{"formula": "ordered Ge₀.₅Si₀.₅O₂", "sg": "P3", "case": "P3 order with 62% unlike pairs", "xc": "PBE", "E − E(P321 ordering) [meV per atom]": 4.973}